intermetallic NiPtBi₂(112̄0) slab (space group No. 164), 4.3 Å thin film | N12 (remark: doubtful) | work function: 3.4 eV
ThCr2Si2-type RbCo₂Se₂(101) slab, 11.0 Å thin film | PBEsol | work function: 3.7 eV
intermetallic IrPt(001) slab (space group No. 141), 3.9 Å thin film | PBEsol | work function: 5.9 eV
niobium selenide (Nb₃Se₂), neutral missing Se atom in a sheet, cell size N_atoms = 45 | mBEEF | work function: 4.2 eV
calcium copper arsenide (CaCu₈As₄) (space group No. 87), (101)-oriented surface, 10.7 Å thin film | LDA | work function: 5.0 eV
vanadium molybdenum silicide (VMoSi) (space group No. 189), (101̄0)-oriented surface, 17.2 Å thin film | HSE06 | work function: 4.5 eV
TaPt2Ni (space group Pmmn), (100) surface, 4.4 Å film | r2SCAN | work function: 5.1 eV
LaRhPdSbAs, film with its surfaces parallel to the (100) planes, ca. 9 Å thick, in the ordered crystal's own setting, outermost Rh sites occupied by Ir | r2SCAN | work function: 4.1 eV
intermetallic TiV₂(110) slab (space group No. 139), 8.6 Å thin film | r2SCAN+D3(BJ)-ATM | work function: 4.7 eV
intermetallic W₂Mo, film with its surfaces parallel to the (101) planes, around 12 Å thick, {310} surface in the parent cubic setting, substitutional Ta on the outermost W sites | optB86b-vdW | work function: 4.0 eV
Nb2GaC (space group R-3m), (11-20) surface, 9.4 Å film | mBEEF | work function: 3.6 eV
magnesium boride (Mg₂B) (space group No. 12), (100)-oriented surface, 10.8 Å thin film | HSE06 | work function: 3.5 eV